First-principles data

The reaction HfCl4 → HfCl3* + Cl* on bare (110) face of RuO2 (simulation cell cross-section 1.18 nm²) was studied in r²SCAN+rVV10 (remark: r2SCAN+rVV10's magnetism here may be an artefact), where its Bader charge of the reacting Ru atom at the transition state equals 1.75 e, its Bader charge of the reacting Hf atom at the transition state equals 2.52 e and its Bader charge of the reacting Cl atom at the transition state equals -0.64 e.
The reaction Hf(NMe2)4 → C8H23HfN4* + H* (by C-H scission; Hf(NMe2)4 = tetrakis(dimethylamido)hafnium) at a full inhibitor layer of (dimethylamino)dimethyl(octyl)silane (bound by SiMe2(nOct)(NMe2) → SiC12H28N* + ½ H2; 1.9 per nm²) on clean Ru(0001) surface (simulation cell cross-section 1.57 nm²) was studied in r²SCAN+rVV10 (remark: may include the layer's own decomposition), where its Bader charge of the reacting Ru atom at the transition state equals 0.06 e.
Within r²SCAN+rVV10, the reaction Ru(chd)(CO)3 → Ru(chd)(CO)2* + CO* (Ru(chd)(CO)3 = tricarbonyl(1,3-cyclohexadiene)ruthenium) at a full inhibitor layer of acetylacetone (enol) (bound by Hacac → C5H7O2* + ½ H2; 2.7 per nm²) on bare Cu(111) (1.48 nm² cell) (remark: an unconfirmed saddle; the inhibitors move aside, over an unknown barrier) is found to have a Bader charge of the reacting Ru atom at the transition state of 0.69 e and a Bader charge of the reacting C atom at the transition state of 0.56 e.